Computed values

When the silicon nitride wet-etch step in which aqueous HF with H₃PO₄ breaks the Si-N bond of the model cluster Si(NH₂)₃-NHSiH₃ (3 additional explicit water molecules, 1 M preassociated etchant, associative pathway) is calculated with LC-ωPBE-D3(BJ)/SMD//B3LYP-D4 (remark: this method missed its lab check), the free energy of TS5 (Si-N bond breaking) at 25 °C with respect to the separated reactants is -85.0 kJ mol⁻¹.